According to r2SCAN+rVV10, Cs2HgSe2 (space group Pbam) has a lowest optical vibration at Γ of 27 cm⁻¹ and a highest vibration at Γ, with the longitudinal shift of 272 cm⁻¹. According to DFT-r2SCAN, NaLiW2N2F8 (space group C2) has a volume of 13.7 Å³ per atom. According to DFT-r2SCAN, laitakarite (Bi4Se3) has a density of 8.02 g/cm³, an energy above competing phases of 7 meV/atom, a cohesive energy of 2.69 eV/atom and a states at Fermi level of 0.05 per eV per atom. According to DFT-r2SCAN, ThC4 (space group C2/m, No. 12) has an energy of formation of -0.14 eV per atom. At the DFT-PBEsol level, Al2GaZnLi4 (space group P-4m2, No. 115) shows a resistivity at 300 K of 7.6 μΩ cm. According to r2SCAN+rVV10, VRb3O2S2 (space group Fmm2, No. 42) has a volume of 26.1 Å³ per atom. At the PBEsol, quasi-harmonic to first order level, Zr4RuOsSi4 (space group Cm) shows a mean linear thermal expansion at 300 K by PBEsol of 6.7 10⁻⁶/K, a mean linear thermal expansion from 300 to 1000 K by PBEsol of 7.3 10⁻⁶/K, a mean Grüneisen parameter at 300 K by PBEsol of 1.55 and a thermal pressure coefficient at 300 K by PBEsol of 3.46 MPa/K. According to DFT-HSE06, ordered Rb0.5K0.5CuH2 (space group P2/c, No. 13) has a calculated band gap of 2.46 eV.